Computed values

According to AM05, SnAg2SbBi2 (Cm) (remark: doubtful: it includes the strain energy of another functional's geometry) has an E_form of 0.05 eV/atom. According to HSE06, Pd2CuSn (P4/mmm) (on the lattice of Pd2AgSn) has a computed Eg of 0.00 eV.